reaction Mo((CH3)3CN)* → Mo(CH3C(CH2)(CH3)N)* + H* on Mo(110) by harmonic transition-state theory on RPBE//rev-vdW-DF2 (remark: a bond is so stretched that an adsorbate may be little more than its pieces; a ligand is bound by another atom than usual; the barrier may be too low, as DFT didn't follow the whole path) → lg(k_fwd/s⁻¹) at 200 °C 5.1, lg(k_fwd/s⁻¹) at 300 °C 6.4, lg(k_fwd/s⁻¹) at 400 °C 7.3
the reaction SiHN(C(CH3)(NCH3))(CH3)* → Me-amd* + SiH* on Ru(10-15), Me-amd: N,N'-dimethylacetamidinate by harmonic transition-state theory on r2SCAN+rVV10//rev-vdW-DF2 (remark: the same calculation in rev-vdW-DF2 missed its lab check on barriers; a lower path, on which other bonds change too, may exist) → lg(k_fwd/s⁻¹) at 200 °C 3.2, lg(k_fwd/s⁻¹) at 300 °C 5.0, lg(k_fwd/s⁻¹) at 400 °C 6.3, log10 of the site-normalized backward rate constant in s⁻¹ at unit coverages, 300 °C -2.9